DFT-LDA predicts that 5-layer MoSe2 stacked AbA BcB CaC BcB AbA from bottom to top (stacking sequence read from the bottom up, capital letters denote anions) (remark: not checked against measurements) has a vdW gap d_vdW between layers 1 and 2 from the bottom (atomic plane to atomic plane) of 3.038 Å, a vdW gap d_vdW between layers 2 and 3 from the bottom (atomic plane to atomic plane) of 3.046 Å, a vdW gap d_vdW between layers 3 and 4 from the bottom (atomic plane to atomic plane) of 3.046 Å and a vdW gap d_vdW between layers 4 and 5 from the bottom (atomic plane to atomic plane) of 3.038 Å.

r²SCAN+rVV10 gives 4-layer GaSe with stacking sequence AbbA-BccB-CaaC-AccA (stacking sequence read from the bottom up, capital letters denote anions) a vdW gap d_vdW between layers 1 and 2 from the bottom (atomic plane to atomic plane) of 3.309 Å, a vdW gap d_vdW between layers 2 and 3 from the bottom (atomic plane to atomic plane) of 3.302 Å and a vdW gap d_vdW between layers 3 and 4 from the bottom (atomic plane to atomic plane) of 3.333 Å.

rev-vdW-DF2 predicts that a stack of 6 MoS2 monolayers in AbA CaC AbA BcB AbA BcB order (stacking sequence read from the bottom up, capital letters denote anions) (remark: not checked against measurements) has a vdW gap d_vdW between layers 1 and 2 from the bottom (atomic plane to atomic plane) of 3.017 Å, a vdW gap d_vdW between layers 2 and 3 from the bottom (atomic plane to atomic plane) of 3.016 Å, a vdW gap d_vdW between layers 3 and 4 from the bottom (atomic plane to atomic plane) of 3.014 Å, a vdW gap d_vdW between layers 4 and 5 from the bottom (atomic plane to atomic plane) of 3.016 Å and a vdW gap d_vdW between layers 5 and 6 from the bottom (atomic plane to atomic plane) of 3.017 Å.